First-principles data

Q: What does HSE06 give for LaY$_{3}$Bi$_{2}$AsTe (space group C2/m)?
A: The enthalpy of formation is -1.43 eV atom⁻¹.

Q: What does PBEsol give for TiNbMo (space group P3m1)?
A: The enthalpy of formation is -0.08 eV atom⁻¹.